Simulation summary

When an aluminum atom occupying an indium lattice site (AlIn) in hexagonal intermetallic Au2InGa2 in P63/mmc, No. 194 (1 in every 6 substituted) is calculated with MACE-MPA-0 (machine-learned potential), the energy of substitution is -0.05 eV.
When Sb substituting for Bi in Cu2GaBi in P-6m2 (1 in 8) is calculated with PET-OMat-S (machine-learned potential), the energy of substitution is -0.41 eV.
When a sulfur atom occupying a selenium lattice site (SSe) (site 1 of 3) in trigonal ordered SbTe0.5Se0.5 in P3m1, No. 156 (1 in every 12 substituted) is calculated with PET-MAD-S 1.6 (machine-learned potential) (remark: doubtful: it includes the strain energy of another functional's geometry), the energy of substitution is 0.16 eV.
We ran PBEsol on a nickel atom occupying a platinum lattice site (NiPt) in orthorhombic platinum silicide (Pt2Si) in Fmmm, No. 69 (biaxial ε∥ = +1.2% on (110), doping level 1/16) and found that its energy of substitution is 0.58 eV.
When a chlorine atom occupying a carbon lattice site (ClC) in rhombohedral titanium tantalum carbide (TiTaC2) in R-3m, No. 166 (1 in every 14 substituted) is calculated with PBEsol (remark: doubtful: it includes the strain energy of another functional's geometry), the energy of substitution is 1.76 eV.
We ran r2SCAN on a tungsten atom occupying a tantalum lattice site (WTa) in orthorhombic ordered LiTa0.5Nb0.5S3 in Pmc21, No. 26 (1 in every 4 substituted) (remark: doubtful: it includes the strain energy of another functional's geometry) and found that its energy of substitution is 2.21 eV.
We ran PBE+D3 on a sulfur atom occupying a selenium lattice site (SSe) in trigonal CdHg2SeTe2 in P3m1, No. 156 (1 in every 4 substituted) (remark: doubtful: it includes the strain energy of another functional's geometry) and found that its energy of substitution is -0.05 eV.
When a molybdenum atom occupying a tantalum lattice site (MoTa) in trirutile MgTa2O6 (1 in every 8 substituted) is calculated with PBE, the energy of substitution is 3.85 eV.
We ran r²SCAN+SOC on a zinc atom occupying a gallium lattice site (ZnGa) (site 1 of 3) in monoclinic ordered Ga0.5Al0.5N in Cm, No. 8 (1 in every 9 substituted) (remark: doubtful: it includes the strain energy of another functional's geometry) and found that its energy of substitution is 2.77 eV.
When a ruthenium atom occupying an iridium lattice site (RuIr) in cubic intermetallic Ir2Zn11 in I-43m, No. 217 (1 in every 4 substituted) is calculated with PET-OMat-S (machine-learned potential), the energy of substitution is 0.51 eV.
When a zinc atom occupying an indium lattice site (ZnIn) in rhombohedral ordered Sc0.75In0.25N in R-3m, No. 166 (1 in every 4 substituted) is calculated with PET-OMAD-S (machine-learned potential), the energy of substitution is 0.43 eV.
We ran SevenNet-0 (machine-learned potential) on Hf substituting for Ti in TiNbCN in R3m (1 in 7) and found that its energy of substitution is -0.07 eV.
When Mn substituting for V in Nb4VC2N3 in P-6m2 (1 in 4) is calculated with PBE, the energy of substitution is 0.51 eV.
When a bromine atom occupying a sulfur lattice site (BrS) in monoclinic ordered SnS0.5Se1.5 in P2/m, No. 10 (1 in every 4 substituted) is calculated with PBE+D3(BJ), the energy of substitution is -0.39 eV.
When a lithium atom occupying a sodium lattice site (LiNa) in hexagonal sodium barium palladium hydride (NaBaPdH3) in P63/mmc, No. 194 (1 in every 6 substituted) is calculated with revPBE (remark: doubtful: it includes the strain energy of another functional's geometry), the energy of substitution is -0.22 eV.
When a fluorine atom occupying an oxygen lattice site (FO) (next to 2 Zr) in tetragonal ordered BaZr0.5Ti0.5O3 in P4mm, No. 99 (1 in every 24 substituted) is calculated with RPBE (remark: doubtful: it includes the strain energy of another functional's geometry), the energy of substitution is 0.26 eV.